We ran PBEsol with the coupling to phonons on tetragonal RaAuH2 (P4/mbm, #127) and found that its Sommerfeld coefficient γ is 4.72 mJ/(mol K²).